1. clean (100) surface of TiN, tricarbonyl(trimethylenemethane)ruthenium adsorbed on a full inhibitor layer of 1-hexyne (bound by BuCCH → C6H9* + ½ H2; 5.6 per nm²), in-plane cell area 1.78 nm²: r²SCAN+rVV10 (remark: not checked against measurements; its electronic state is in doubt) E<sub>ads</sub> of the molecule (negative = bound) -0.40 eV
2. T-phase (P42/nmc) ZrO<sub>2</sub> (110) film with 2 layers of metal ions and vacuum on both sides, planes indexed using lattice constants 3.6, 3.6, 5.2 Å, after adsorption of 2 H<sub>2</sub>O on each face of the 26 Å² cell: r²SCAN+rVV10 (remark: not checked against measurements) ECoN in cation layer 1 from the surface (mean of both sides) 7.1
3. dipalladium silicide(20-21) surface (P-62m, #189), outer planes as cut: Pd/Pd2Si/Si/Pd at depths of 0.0/0.1/0.4/0.5 Å: optB88-vdW//rev-vdW-DF2 (remark: not checked against measurements) surface energy γ (at mid-range chemical potentials) 1.73 J/m2
4. gas-phase electron-impact dissociative ionization e + BH(OH) → BH⁺ + OH + 2e: PBE0-D3(BJ)//ωB97X-D3(BJ) (remark: not checked against measurements) thermochemical onset at 0 K 15.35 eV